## MnV2B4 [Imm2]
r²SCAN results
theoretical E_g: 0.00 eV